Computed values

monoclinic Ga2In3P5 [C2, no. 5], arsenic dopant on a phosphorus site (As_{P}) (site 1 of 3), substitution level 1/15; r2SCAN; lattice parameter a 12.78 Å; unit-cell edge length b 5.742 Å; c-axis lattice parameter 9.044 Å; ⟨d⟩ from the doped site to its 4 NNs 2.532 Å; relative change in mean atomic volume 0.815 %